Simulation summary

| compound | symmetry | case | theory | bond length N-O (at the defect) [Å] |
|---|---|---|---|---|
| monoclinic ZrO2 | P21/c | N on O's site next to Sc on Zr's site, charge +1, at a 3-fold site of O, C1 symmetry | HSE06 at r²SCAN's lattice | 1.375 |
| rutile GeO2 | P42/mnm | N on O's site next to a vacancy of O, charge +4, C1 but nearly Cs symmetry | PBEsol at r²SCAN's lattice | 1.315 |